- Cu2Zn3F12 in R-3: r2SCAN density 4.75 g/cm³, energy above competing phases 59 meV/atom, cohesive energy 3.43 eV/atom
- Li2OsSi3 in P6_3/mmc: r2SCAN bulk modulus 117 GPa
- Ca3Ge2P4 in P21/c: r2SCAN density 3.17 g/cm³, energy above competing phases -41 meV/atom, cohesive energy 4.00 eV/atom
- Cr2(SO4)3 in R-3: r2SCAN formation energy -1.73 eV/atom [lab value: formation enthalpy -695.7 kcal/mol (298 K)]
- Li2Co3F8 in P4_332: r²SCAN+U (remark: the magnetic order is undecided) largest atomic moment 2.63 μB, magnetisation 0.70 T
- CaRhTeO6 in P312: r2SCAN volume 13.0 Å³/atom
- CdI3Br in Fddd: PBE density 1.33 g/cm³, energy above competing phases 12 meV/atom, cohesive energy 1.65 eV/atom
- iron(III) fluoride in Im-3: r²SCAN+U formation energy -2.63 eV/atom [lab value: FeF3 (R-3c): formation enthalpy -1042 kJ/mol (298 K)]
- V3SiC in Cmcm: r2SCAN density 5.59 g/cm³, energy above competing phases 26 meV/atom, cohesive energy 5.89 eV/atom, states at Fermi level 0.58 per eV per atom
- Mg3PN in R-3c: HSE06 computed least direct gap 2.39 eV
- Ta2Ni5 in C2/m: PBE density 12.20 g/cm³, energy above competing phases 17 meV/atom, cohesive energy 6.06 eV/atom, states at Fermi level 0.48 per eV per atom
- MnZn2As2 in P-4m2: r2SCAN density 5.48 g/cm³, energy above competing phases 55 meV/atom, cohesive energy 2.62 eV/atom